Computed values

Crystal & Space group & Theory & Remark & Formation enthalpy [eV per atom] \\
\hline
scandium orthovanadate (ScVO$_4$) & P2/c & TPSS & doubtful: it includes the strain energy of another functional's geometry & -2.83 \\
HfWTi2C4 & R3m & RPA@r²SCAN & - & -0.72 \\
ZrVAs$_2$ & P6$_3$mc & AM05 & not the ground state; doubtful: it includes the strain energy of another functional's geometry & -0.71 \\
HfPt2Se5Te & P3m1 & r²SCAN+D3(BJ) & - & -0.79 \\